Simulation summary

With HSE03, we obtain for AgFeO2 in Cmcm (+1% uniaxial strain along [100]) a net magnetic moment of 0.00 μB per atom. With GGA-PBE, we obtain for a freestanding sheet of InSbTe<sub>3</sub> (under an in-plane biaxial strain of +2%) (remark: doubtful) an electron affinity of 4.57 eV. Calculations on I<sub>2</sub>PbSbY in P-6m2, #187 with PBE0 yield a calculated smallest direct gap of 1.672 eV. Calculations on ordered AgTa<sub>0.5</sub>Nb<sub>0.5</sub>O<sub>3</sub> in Fm-3m, #225 with GGA-PBEsol yield a hole mass (harmonic mean over directions) of 1.583 m_e.